DFT results

Ge dangling bond backed by Ge_2O, with added OH, in the interface region of GeO₂ on a Ge(001) substrate, z = 0.8 Å into Ge, with z = 0 at interface 1 by DFT (r2SCAN) (remark: one site in one model; the site was built around H, so may be tight; a lower structure may be missing; the passivant also bonds to other atoms; its depth differs with its charge; not checked against measurements) → binding energy (positive if bound) relative to a free OH radical (charge 0 before and after) 3.87 eV, binding energy (positive if bound) relative to a free OH radical (Fermi level at the VBM of Ge) 3.87 eV, binding energy (positive if bound) relative to a free OH radical (Fermi level at mid-gap of Ge) 3.79 eV, binding energy (positive if bound) relative to a free OH radical (Fermi level at the CBM of Ge) 3.66 eV
Ga dangling bond (backed by three N) with added OH near the interface of HfO2 on GaN(0001), d = 0.7 Å into GaN, interface 1: Ga-polar GaN(0001)/HfO₂ by HISS (remark: one site in one model; the site was built around H, so may be tight; a lower structure may be missing; the passivant also bonds to other atoms; its depth differs with its charge; not checked against measurements) → binding energy (positive if bound) relative to a free OH radical (charge 0 before and after) 5.00 eV, binding energy (positive if bound) relative to a free OH radical (Fermi level at the VBM of GaN) 1.66 eV, binding energy (positive if bound) relative to a free OH radical (Fermi level at mid-gap of GaN) 3.68 eV, binding energy (positive if bound) relative to a free OH radical (Fermi level at the CBM of GaN) 4.79 eV
N dangling bond (backed by three Ga) with added OH near the interface of Al2O3 on GaN(0001), d = 1.3 Å into GaN, interface 2: N-polar GaN(000-1)/Al₂O₃ by HISS (remark: one site in one model; the site was built around H, so may be tight; a lower structure may be missing; its depth differs with its charge; not checked against measurements) → binding energy (positive if bound) relative to a free OH radical (charge 0 before and after) 2.08 eV, binding energy (positive if bound) relative to a free OH radical (Fermi level at the VBM of GaN) 2.08 eV, binding energy (positive if bound) relative to a free OH radical (Fermi level at mid-gap of GaN) 1.84 eV, binding energy (positive if bound) relative to a free OH radical (Fermi level at the CBM of GaN) -0.19 eV
Si dangling bond (backed by three C) with added OH near the interface of SiO2 on the polar faces of 4H-SiC (model 2), 0.8 Å inside 4H-SiC from interface 1, SiO₂/4H-SiC on the (0001) Si face by HISS (remark: one site in one model; the site was built around H, so may be tight; a lower structure may be missing; its depth differs with its charge; not checked against measurements) → binding energy (positive if bound) relative to a free OH radical (charge 0 before and after) 4.89 eV, binding energy (positive if bound) relative to a free OH radical (Fermi level at the VBM of 4H-SiC) 2.82 eV, binding energy (positive if bound) relative to a free OH radical (Fermi level at mid-gap of 4H-SiC) 4.66 eV, binding energy (positive if bound) relative to a free OH radical (Fermi level at the CBM of 4H-SiC) 4.65 eV